Compound & Space group & Case & Theory & Remark & Result \\
\hline
Cu2MgSiSe2Te2 & C2 & - & r2SCAN+rVV10 & - & volume 24 Å³ per atom \\
Al4P3Sb & R3m & +2.4% uniaxial strain along [0001], other dimensions held & PET-MAD-S 1.6 (machine-learned potential) & - & energy relative to the unstrained cell 5.601 meV/atom; uniaxial stress, positive in tension 3.323 GPa \\
AgTaPt2 & Pmm2 & - & DFT-r2SCAN & - & density of states within about 0.2 eV of the Fermi level 0.535 states/eV per atom; mean Fermi velocity 5.588 10⁵ m/s; Drude plasma energy (mean over directions) 5.625 eV; resistivity times mean free path, ρλ (mean over directions) 10.01 10⁻¹⁶ Ω m² \\
ZrAgZn2 & P4/mmm & - & DFT-HSE06 & doubtful & mean Fermi velocity 3.836 10⁵ m/s \\
ZrSn2 & Cmcm & - & LAK & doubtful: it includes the strain energy of another functional's geometry & formation energy -0.2 eV per atom \\
In2Al3As4Sb & Cm & - & DFT-PBEsol & - & volume 26 Å³ per atom \\
NiFe2ZnN & P4/mmm & - & MACE-MPA-0 (machine-learned potential) & - & bulk modulus 159 GPa \\
Ca3Sr3As4P2 & P-62m & - & MACE-MPA-0 (machine-learned potential) & without LO-TO splitting & highest zone-center phonon 365 cm⁻¹ \\